monoclinic SnGe3(1 0 0) [C2], 16.7-Å-thick slab passivated with hydrogen by HISS => calculated band gap 1.2 eV
Y3Pt2Ga4 [C2/m], (110) surface, 7.9 Å film by DFT-PBEsol => surface energy 1.4 J/m2
tetragonal InZnAg5 [P4/mmm], V_Zn (q = 0), pure-element reservoirs, 28-atom supercell by r2SCAN+SOC (remark: doubtful: it includes the strain energy of another functional's geometry) => defect formation energy 0.6 eV
orthorhombic MoV2HfO10 [Pmn21], Ti_V (site 2 of 2), 1 out of 4 by PBEsol+U => largest spin moment on one atom 0.161 μB
hexagonal Al3RhIr2Zr3(10-10) [P-62m], t_film = 6.1 Å by r2SCAN+SOC (remark: doubtful: it includes the strain energy of another functional's geometry) => surface energy 2.2 J/m2
monoclinic Zn10AuPt4 [C2/m], Au_Pt (q = 0) (site 2 of 2), pure-element reservoirs, 45-atom supercell by DFT-PBEsol => defect formation energy 0.6 eV
rhombohedral Al3GaInSb5(11-20) [R3m], t_film = 6.6 Å by DFT (LDA) => electron affinity 4.8 eV
ZrW2O8, S substituting for O (1-fold site) in a sheet, 1 in 24 by DFT-r2SCAN (remark: doubtful) => electron affinity 5.2 eV